First-principles data

two-layer pseudowollastonite (CaSiO3) in C2/c, no. 15 (+2% biaxial (001) strain at constant perpendicular cell length) was studied in r²SCAN, where its min. optical phonon freq. at Γ (imag. as negative) equals 55.79 cm⁻¹, its average high-frequency dielectric constant equals 2.681 and its directionally averaged long-wavelength refractive index equals 1.637. In experiments on unstrained CaSiO3 (pseudowollastonite, C2/c), the refractive index is 1.611 (at 589 nm). MgAs2 in I4_122, no. 98 was studied in GGA-PBEsol, where its min. optical phonon freq. at Γ (imag. as negative) equals 72.96 cm⁻¹. MgCdPt2In2 in P-4m2, no. 115 (-2% (001) biaxial strain) was studied in GGA-PBEsol, where its min. optical phonon freq. at Γ (imag. as negative) equals 76.06 cm⁻¹. Within r²SCAN+D3(BJ), CH4 in I-43m (at 2 GPa) is found to have a min. optical phonon freq. at Γ (imag. as negative) of 269.4 cm⁻¹. Ta3Nb2Au in P4/mmm, no. 123 was studied in GGA-PBEsol, where its min. optical phonon freq. at Γ (imag. as negative) equals 69.37 cm⁻¹. HfThBr8 in I-4m2 was studied in GGA-PBEsol, where its min. optical phonon freq. at Γ (imag. as negative) equals 15.76 cm⁻¹, its average high-frequency dielectric constant equals 5.165, its directionally averaged long-wavelength refractive index equals 2.273 and its optical anisotropy Δn (ne − no) equals -0.151. Li2BaZrO4 in I-42m, no. 121 was studied in r²SCAN, where its min. optical phonon freq. at Γ (imag. as negative) equals 140.3 cm⁻¹. Sr2PtCuAs2 in P-6m2, no. 187 was studied in PET-MAD-S 1.6 (machine-learned potential), where its min. optical phonon freq. at Γ (imag. as negative) equals 59.80 cm⁻¹. Within r²SCAN, Ag2In in Fd-3m, no. 227 is found to have a min. optical phonon freq. at Γ (imag. as negative) of -47.05 cm⁻¹. Ba2HfS4 in I4/mmm, no. 139 was studied in GGA-PBEsol, where its min. optical phonon freq. at Γ (imag. as negative) equals 45.86 cm⁻¹. SrPdSb in P-6m2, no. 187 (uniaxially strained by +2% along [1-100]) was studied in HSE, where its min. optical phonon freq. at Γ (imag. as negative) equals 81.92 cm⁻¹. OsOI2 in Immm was studied in optB88-vdW, where its min. optical phonon freq. at Γ (imag. as negative) equals 61.58 cm⁻¹.